{"compound": "DyCuGe", "space_group": "P63mc", "method": "r²SCAN", "mean Bader charge (Dy) [e]": 1.60, "mean Bader charge (Cu) [e]": -0.47, "mean Bader charge (Ge) [e]": -1.14}
{"compound": "SmO2H2Cl", "space_group": "Pnma, no. 62", "method": "r²SCAN", "distance to the next valence band [eV]": 0.00}